{"compound": "K3Li2F7", "space_group": "P2/m, No. 10", "method": "DFT (r2SCAN)", "theoretical band-gap energy [eV]": 0.0}